Q: What does PBEsol (partly with r2SCAN force constants) + T-matrix and Boltzmann transport give for a Ge dopant on a C site (Ge_C) in 4H-carborundum (4H polytype, C(h) site, q = +1, 1 unpaired electron, no phonon-carrier scattering, defect concentration 1×10²⁰ cm⁻³, directionally averaged) (remark: the same calculation in r2SCAN missed its lab check on dopants that give free carriers; the defect's scattering is probably a little low; leaves out scattering by the defect's spin or reorientation; rough, as its electronic state depends on the k-points; sensitive to a small gap between the defect's levels)?
A: The lattice thermal conductivity (LTC) at T = 200 K is 221 W m-1 K-1, the lattice thermal conductivity (LTC) at T = 400 K is 107 W m-1 K-1 and the lattice thermal conductivity (LTC) at T = 600 K is 75.6 W m-1 K-1.